1. SiFI2* → SiFI* + I* step on the Si-terminated PtSi(011) slab (axes b < a < c): harmonic transition-state theory on RPBE//rev-vdW-DF2 (remark: the saddle has no imaginary mode on a rigid slab) log10 of the forward rate constant in s⁻¹ at 200 °C 8.8, log10 of the forward rate constant in s⁻¹ at 300 °C 9.4, log10 of the forward rate constant in s⁻¹ at 400 °C 9.9, 300 °C reverse rate constant per site at unit coverages, log10(k/s⁻¹) 7.1
2. bare α-Al2O3(0001), ordered monolayer of the alcohol C8H18O (R-OH → RO* + H*, R = octyl, H* on a surface anion), 2.56 molecules per nm², 1 per cell: optB88-vdW on rev-vdW-DF2 geometries (remark: this kind of calculation missed its lab check; such changes were mostly too negative) ΔΦ (vacuum level shift, no band bending) 1.06 eV